{"compound": "SrPd2CdAl intermetallic", "space_group": "I-4m2, no. 119", "method": "GGA-PBEsol", "remark": "without LO-TO splitting", "highest zone-center phonon frequency [cm-1]": 218}
{"compound": "C7H3F2Sb", "space_group": "P21/m", "method": "rVV10", "remark": "without LO-TO splitting", "highest zone-center phonon frequency [cm-1]": 3169}
{"compound": "LiLuTe2 (lithium lutetium telluride)", "space_group": "R-3m, no. 166", "method": "PET-OMAD-S+D3(BJ) (machine-learned potential)", "remark": "without LO-TO splitting", "highest zone-center phonon frequency [cm-1]": 242}
{"compound": "BaZnS2O8", "space_group": "P-3", "method": "GGA-PBEsol", "remark": "without LO-TO splitting", "highest zone-center phonon frequency [cm-1]": 1119}
{"compound": "TaW2BC", "space_group": "Pmc2_1, no. 26", "method": "GGA-PBEsol", "remark": "without LO-TO splitting", "highest zone-center phonon frequency [cm-1]": 597}
{"compound": "LiMgSeH", "space_group": "R-3m, no. 166", "method": "PET-OMat-S (machine-learned potential)", "remark": "without LO-TO splitting", "highest zone-center phonon frequency [cm-1]": 1361}
{"compound": "HfTiPd2Ge4 (hafnium titanium palladium germanide)", "space_group": "P4mm, no. 99", "method": "MACE-MPA-0 (machine-learned potential)", "remark": "without LO-TO splitting", "highest zone-center phonon frequency [cm-1]": 223}
{"compound": "Sc2FeAl4Sn2", "space_group": "I4/mmm", "method": "SevenNet-l3i5 (machine-learned potential)", "remark": "without LO-TO splitting", "highest zone-center phonon frequency [cm-1]": 382}
{"compound": "Ti2NbAl9 intermetallic", "space_group": "C2/m, no. 12", "method": "PET-MAD-S 1.6 (machine-learned potential)", "remark": "without LO-TO splitting", "highest zone-center phonon frequency [cm-1]": 349}
{"compound": "Zr4VC4 (zirconium vanadium carbide)", "space_group": "I4/m, no. 87", "method": "GGA-PBEsol", "remark": "without LO-TO splitting", "highest zone-center phonon frequency [cm-1]": 684}
{"compound": "CaAuAs (calcium gold arsenide)", "space_group": "P-62m, no. 189", "method": "PET-OMAD-S (machine-learned potential)", "remark": "without LO-TO splitting", "highest zone-center phonon frequency [cm-1]": 227}
{"compound": "KSnTa2O6 (potassium tin tantalum oxide)", "space_group": "Fm-3m, no. 225", "method": "MACE-MPA-0 (machine-learned potential)", "remark": "without LO-TO splitting", "highest zone-center phonon frequency [cm-1]": 742}
{"compound": "RuRh8 intermetallic", "space_group": "I4/mmm, no. 139", "method": "GFN1-xTB (tight binding)", "remark": "without LO-TO splitting", "highest zone-center phonon frequency [cm-1]": 193}
{"compound": "Fe5Co5PtNi", "space_group": "Imm2", "method": "MACE-MPA-0 (machine-learned potential)", "remark": "without LO-TO splitting", "highest zone-center phonon frequency [cm-1]": 266}
{"compound": "CoPd5Si3 (cobalt palladium silicide)", "space_group": "I-4m2, no. 119", "method": "r²SCAN", "remark": "without LO-TO splitting", "highest zone-center phonon frequency [cm-1]": 377}
{"compound": "In3Al5PAs7", "space_group": "Pm, no. 6", "method": "MACE-MPA-0 (machine-learned potential)", "remark": "without LO-TO splitting", "highest zone-center phonon frequency [cm-1]": 405}